{"compound": "HfTiGe", "space_group": "P4/nmm", "method": "PBEsol+DMFT", "maximum long-time d-shell magnetic moment in the paramagnetic phase [Bohr magnetons]": 0.274, "highest instantaneous on-site magnetic moment of the d electrons [Bohr magnetons]": 1.657, "quasiparticle mass enhancement": 1.227}
{"compound": "RaO", "space_group": "P63/mmc", "method": "GAM", "transverse sound velocity vt of the polycrystalline aggregate [km s⁻¹]": 1.610, "Debye temperature (elastic) [K]": 186.1}
{"compound": "Fe6Pt3PdNi2", "space_group": "P4/mmm", "method": "DFT (PBEsol)", "B0 [GPa]": 220}
{"compound": "Ca₃NiN₂O", "space_group": "P4/mmm", "method": "DFT (LDA)", "remark": "not the ground state; doubtful: it includes the strain energy of another functional's geometry", "ΔEf [eV/atom]": -1.8}